First-principles data

Formula  Symmetry  Theory  Result
TiGeAs  P4/nmm  r²SCAN  crystallographic density Dx 6.518 g/cm3; average distance from each atom to its closest neighbor 2.615 Å; a-axis lattice constant 3.545 Å; lattice parameter c 7.921 Å; ⟨dNN⟩ (Ti site, 9-fold coordination) 2.722 Å
NaInPbO4  I-4  r²SCAN  crystallographic density Dx 5.146 g/cm3; average distance from each atom to its closest neighbor 2.093 Å; a-axis lattice constant 5.427 Å; ⟨dNN⟩ (Pb site, 4-fold coordination) 2.071 Å
PtIr  Pmmn  r²SCAN  crystallographic density Dx 21.82 g/cm3; average distance from each atom to its closest neighbor 2.686 Å; a-axis lattice constant 2.756 Å; b-axis lattice constant 3.873 Å; lattice parameter c 5.522 Å; ⟨dNN⟩ (Ir site, 12-fold coordination) 2.740 Å
MgNbPt2  Cmmm  r²SCAN  crystallographic density Dx 13.31 g/cm3; average distance from each atom to its closest neighbor 2.779 Å; average distance from Nb to its 12 nearest neighbors 2.836 Å